Compound & Theory & Remark & Activation barrier from reactants adsorbed at infinite separation [eV] \\
\hline
CH$_3$C(CH$_2$)OH* + O* → CH$_3$C(CH)OH* + OH* on Ru(0001) & RPBE//rev-vdW-DF2 & - & 1.38 \\
N$_2$H$_4$* + Br* → NH$_2$NH* + HBr* on Mo(321) & optB88-vdW//rev-vdW-DF2 & the same calculation in rev-vdW-DF2 missed its lab check; a lower path, on which other bonds change too, may exist & 2.00 \\
reaction of adsorbed Al(CH$_3$)$_3$I with adsorbed Cu to form adsorbed Al(CH$_3$)$_2$I and adsorbed Cu(CH$_3$) on the Al-terminated (001) surface of θ-phase CuAl$_2$ & RPBE//rev-vdW-DF2 & the surface itself rearranges; only an estimate, as no saddle converged & 0.95 \\
the reaction SiCH3* + H* → CH4* + Si* on Si-terminated NiSi2(111) & optB88-vdW//rev-vdW-DF2 & the same calculation in rev-vdW-DF2 missed its lab check & 1.92 \\
OCHC(O)O* + O* → OC(O)CO* + OH* on Cu(111) & r2SCAN+rVV10//rev-vdW-DF2 & the same calculation in rev-vdW-DF2 missed its lab check & 0.79 \\
reaction NH3* + O* → NH2* + OH* on Ni/Si-terminated NiSi(010) (axes b < a < c) & RPBE//rev-vdW-DF2 & - & 0.49 \\
conversion of adsorbed NbI$_5$ and adsorbed SiI$_3$ into adsorbed NbI$_4$ and adsorbed SiI$_4$ on Si-terminated NbSi$_2$(10$\bar{1}$2) & optB88-vdW//rev-vdW-DF2 & the same calculation in rev-vdW-DF2 missed its lab check; close to its periodic image, so may depend on the cell's size; further bonds break past the saddle & 0.54 \\
the reaction cyclo[CCCH2CH2CCHCH2CH2]* + O* → cyclo[CCCH2CH2CHCCH2CH]* + OH* on Ir(211) & r2SCAN+rVV10//rev-vdW-DF2 & the same calculation in rev-vdW-DF2 missed its lab check; the barrier may be too low, as DFT didn't follow the whole path & 2.24 \\
*Al(N(CH$_3$)$_2$)2 + *RhF$_6$ → *Al(N(CH$_3$)$_2$)2F + *RhF$_5$ step over the Al–Rh-terminated RhAl (110) facet & RPBE//rev-vdW-DF2 & the path may rise further; a lower minimum lies just before the saddle; only an estimate, as no saddle converged; further bonds break past the saddle; the top lies below the separated reactants or products & -0.44 \\
CH$_3$NCH$_2$* + O* → CH$_3$NCH* + OH* on W(110) & r2SCAN+rVV10//rev-vdW-DF2 & the same calculation in rev-vdW-DF2 missed its lab check & 1.63 \\
reaction TaBr$_5$* + Al* → TaBr$_4$* + AlBr* on Al-terminated Al$_3$Ta(110) & rev-vdW-DF2 & this method missed its lab check; the saddle has no imaginary mode on a rigid slab; a lower path, on which other bonds change too, may exist; further bonds break past the saddle & 0.57 \\
surface reaction TiF$_2$(ads) + H(ads) → TiF(ads) + HF(ads) on Si-terminated C49 TiSi$_2$(021) (a < c < b setting) & rev-vdW-DF2 & this method missed its lab check; the surface itself rearranges; the saddle is only one stage's, and another may be higher; DFT didn't follow the whole path & 1.74 \\